ωB97M-V//ωB97X-D3(BJ) run on the gas-phase dissociative ionization e⁻ + InH3(AsH3) → InH3 + AsH3⁺ + 2 e⁻ (remark: not checked against measurements) finished: thermochemical threshold at 0 K = 10.00 eV
ωB97M-V//ωB97X-D3(BJ) run on electron-induced heterolytic cleavage GeO(OH)2 → Ge(OH)2⁺ + O⁻ in the gas phase (remark: not checked against measurements; unsure, as CCSD(T) disagrees) finished: thermochemical threshold at 0 K = 11.57 eV
PBE0-D3(BJ)//ωB97X-D3(BJ) run on gas-phase dissociative ionization e⁻ + La(iPrCp) → La + iPrCp⁺ (rearranged) + 2 e⁻ (remark: not checked against measurements; a ground state's spin is unsure; an atom's spin-orbit lowering may be too small) finished: thermochemical threshold at 0 K = 11.02 eV
CCSD(T)//ωB97X-D3(BJ) run on gas-phase dissociative ionization e⁻ + SiMe2(nPr) → SiMe2 + nPr⁺ (rearranged) + 2 e⁻ (remark: not checked against measurements) finished: thermochemical threshold at 0 K = 9.79 eV
ωB97M-V//ωB97X-D3(BJ) run on the gas-phase dissociative ionization e⁻ + MeCHO → CH3CO + H⁺ + 2 e⁻, parent molecule: acetaldehyde finished: thermochemical threshold at 0 K = 17.21 eV
PBE0-D3(BJ)//ωB97X-D3(BJ) run on ion-pair production in the gas phase (e + RuCl2(CO) → CO⁺ + RuCl2⁻ + e) (remark: not checked against measurements) finished: thermochemical threshold at 0 K = 12.95 eV
ωB97M-V//ωB97X-D3(BJ) run on gas-phase dissociative electron attachment e⁻ + GeMe(NH2)3 → GeMe(NH2)2⁻ + NH2 (remark: not checked against measurements) finished: thermochemical threshold at 0 K = 2.35 eV
PBE0-D3(BJ)//ωB97X-D3(BJ) run on gas-phase dissociative ionization e⁻ + SiMe2(NH2)2 → SiMe2(NH2) + NH2⁺ + 2 e⁻ (remark: not checked against measurements) finished: thermochemical threshold at 0 K = 15.57 eV
ωB97M-V//ωB97X-D3(BJ) run on gas-phase dissociative ionization e⁻ + Si(NEt2)(OMe)3 → Si(OMe)3⁺ + NEt2 + 2 e⁻ (remark: not checked against measurements) finished: thermochemical threshold at 0 K = 10.38 eV
CCSD(T)//ωB97X-D3(BJ) run on electron-impact ion-pair formation from gas-phase Mo(N2) giving N2⁺ + Mo⁻ (remark: not checked against measurements) finished: thermochemical threshold at 0 K = 14.84 eV
ωB97M-V//ωB97X-D3(BJ) run on gas-phase dissociative ionization e⁻ + AlMe(OH) → AlMe + OH⁺ + 2 e⁻ (remark: not checked against measurements) finished: thermochemical threshold at 0 K = 16.80 eV
ωB97M-V//ωB97X-D3(BJ) run on gas-phase dissociative electron attachment e⁻ + Si(NMe2)(OEt) → Si(NMe2)⁻ + OEt (remark: not checked against measurements; a ground state's spin is unsure; a structure keeps a stray imaginary mode) finished: thermochemical threshold at 0 K = 4.53 eV
r2SCAN-D4//ωB97X-D3(BJ) run on formation of the Re(OH)⁺/OH⁻ ion pair in electron collisions with free Re(OH)2 molecules (remark: not checked against measurements; includes a large, rough spin-orbit shift; a ground state's spin is unsure) finished: thermochemical threshold at 0 K = 10.52 eV
B2GP-PLYP-D3(BJ)//ωB97X-D3(BJ) run on gas-phase dissociative ionization e⁻ + GaMe(NH2)2 → GaMe(NH2) + NH2⁺ + 2 e⁻ (remark: not checked against measurements) finished: thermochemical threshold at 0 K = 14.95 eV
CCSD(T)//ωB97X-D3(BJ) run on ionizing electron–Mo(C2H4)(CO) collision producing Mo(CO) + C2H4⁺ + 2e in the gas phase (remark: not checked against measurements; a ground state's spin is unsure) finished: thermochemical threshold at 0 K = 12.00 eV
ωB97M-V//ωB97X-D3(BJ) run on gas-phase dissociative ionization e⁻ + RuCpEt(CO)2 → RuCp(CO)2⁺ + C2H5 + 2 e⁻ (remark: not checked against measurements) finished: thermochemical threshold at 0 K = 8.98 eV
PBE0-D3(BJ)//ωB97X-D3(BJ) run on the gas-phase dissociative ionization e⁻ + IrCp(thf) → IrCp + THF⁺ + 2 e⁻, thf: tetrahydrofuran (remark: not checked against measurements; a ground state's spin is unsure) finished: thermochemical threshold at 0 K = 10.23 eV
r2SCAN-D4//ωB97X-D3(BJ) run on gas-phase dissociative ionization e⁻ + Hf(NMe2)2(OEt) → Hf(NMe2)2 + OEt⁺ (rearranged) + 2 e⁻ (remark: not checked against measurements) finished: thermochemical threshold at 0 K = 11.56 eV
r2SCAN-D4//ωB97X-D3(BJ) run on electron-induced heterolytic cleavage SnHCl3 → SnCl3⁺ + H⁻ in the gas phase (remark: not checked against measurements) finished: thermochemical threshold at 0 K = 10.88 eV
ωB97M-V//ωB97X-D3(BJ) run on gas-phase dissociative electron attachment e⁻ + Rh(MeCp)(C4H6) → Rh(MeCp)⁻ + 1,3-C4H6, ligand: butadiene (remark: not checked against measurements) finished: thermochemical threshold at 0 K = 2.63 eV
r2SCAN-D4//ωB97X-D3(BJ) run on the gas-phase dissociative ionization e⁻ + YCp2 → YCp + Cp⁺ + 2 e⁻ (remark: not checked against measurements; a ground state's spin is unsure) finished: thermochemical threshold at 0 K = 12.66 eV
r2SCAN-D4//ωB97X-D3(BJ) run on the gas-phase dissociative electron attachment e⁻ + SiHMe2Cl → SiHMeCl + CH3⁻ (remark: not checked against measurements) finished: thermochemical threshold at 0 K = 3.74 eV
CCSD(T)//ωB97X-D3(BJ) run on F-loss channel forming SiFCl⁻ in DEA to gaseous SiF2Cl (remark: not checked against measurements) finished: thermochemical threshold at 0 K = 3.85 eV
CCSD(T)//ωB97X-D3(BJ) run on gas-phase dissociative attachment (e + GeH(OH)2 → OH + GeH(OH)⁻) (remark: not checked against measurements) finished: thermochemical threshold at 0 K = 2.20 eV
B2GP-PLYP-D3(BJ)//ωB97X-D3(BJ) run on the gas-phase dissociative electron attachment e⁻ + NEtMe → NEt⁻ + CH3, parent molecule: ethylmethylaminyl radical (remark: not checked against measurements) finished: thermochemical threshold at 0 K = 2.84 eV
PBE0-D3(BJ)//ωB97X-D3(BJ) run on gas-phase dissociative ionization e⁻ + GaMe2(OCH2CF3) → GaMe2⁺ + OCH2CF3 + 2 e⁻ (remark: not checked against measurements) finished: thermochemical threshold at 0 K = 10.01 eV
ωB97M-V//ωB97X-D3(BJ) run on gas-phase ion-pair formation e⁻ + GaH2(NHMe) → GaH2⁻ + NHMe⁺ (rearranged) + e⁻ (remark: not checked against measurements) finished: thermochemical threshold at 0 K = 8.42 eV
B2GP-PLYP-D3(BJ)//ωB97X-D3(BJ) run on electron-impact dissociative attachment of CH2FO gas forming HCHO and F⁻, parent molecule: fluoromethoxy radical (remark: not checked against measurements) finished: thermochemical threshold at 0 K = -1.59 eV
r2SCAN-D4//ωB97X-D3(BJ) run on the gas-phase ion-pair formation e⁻ + AlFCl → AlCl⁺ + F⁻ + e⁻ (remark: not checked against measurements) finished: thermochemical threshold at 0 K = 10.59 eV
B2GP-PLYP-D3(BJ)//ωB97X-D3(BJ) run on electron-impact dissociative attachment of ZrH3Cl gas forming ZrH2Cl and H⁻ (remark: not checked against measurements; a structure keeps a stray imaginary mode) finished: thermochemical threshold at 0 K = 2.46 eV
PBE0-D3(BJ)//ωB97X-D3(BJ) run on gas-phase ion-pair formation e⁻ + Ta(NtBu)F2 → Ta(NtBu)F⁺ + F⁻ + e⁻ (remark: not checked against measurements) finished: thermochemical threshold at 0 K = 10.32 eV
CCSD(T)//ωB97X-D3(BJ) run on formation of the CF3CO⁺/CF3⁻ ion pair in electron collisions with free (CF3)2CO molecules, parent molecule: hexafluoroacetone (remark: not checked against measurements) finished: thermochemical threshold at 0 K = 10.32 eV